Computed values

| formula | symmetry | method | result |
|---|---|---|---|
| NOClF$_{4}$ | I4/m, No. 87 | r²SCAN+D4 | calculated E$_{gap}$ 2.3 eV |
| KSbO2 | C2/c | HSE06 | calculated minimum direct band gap 3.06 eV; volumetric mass density 4.10 g cm⁻³; E$_{compound}$ − E$_{competing}$ phases -34 meV/atom |
| YCuSi | P63/mmc | PBEsol, quasi-harmonic to first order | average linear thermal expansion coefficient at room temperature (PBEsol) 8.9 ppm/°C; PBEsol mean coefficient of linear thermal expansion (CLTE) between 300 and 1000 K 9.6 ppm/°C; average Grüneisen parameter at room temperature (PBEsol) 1.19 |
| Li2HfTeO6 | R3 | r2SCAN | calculated minimum direct band gap 4.33 eV |